Computed values

[HSE06] Si vacancy with 3 added H atoms near the Si3N4/Si(001) interface, 1.2 Å from interface 1 on the Si side (remark: one site in one model; includes a wider rearrangement of the stack; its rebonding leaves an atom further out short of a bond; a nearby site is lower; a lower state of another sort isn't counted; its depth differs with its charge; not checked against measurements): binding energy (positive if bound) relative to 3 separate atoms of interstitial H 8.5 Å into the Si (Fermi level at the VBM of Si) = 3.98 eV